Calculated properties

ZrIr6Ga5 in Cmmm; r2SCAN meta-GGA; mean interband ε2 from 800 to 2500 nm 26
CaSc5Ga6 in C2/m; r2SCAN meta-GGA; mean interband ε2 from 800 to 2500 nm 29
Sr2ZnSn2 in C2/m; r2SCAN meta-GGA; mean interband ε2 from 800 to 2500 nm 14
NiPdGe2 in P21/m; r2SCAN meta-GGA; mean interband ε2 from 800 to 2500 nm 27